DFT results

| Crystal | Space group | Theory | Result |
|---|---|---|---|
| Au2SiS3 | Cc | r2SCAN+rVV10 | magnetic moment 0.00 μB/atom |
| Ti3Pt2N2 | R-3m | DFT-r2SCAN | D_calc 10.93 g/cc; E_coh per atom 6.40 eV per atom; DOS at the Fermi level 0.611 per eV per atom |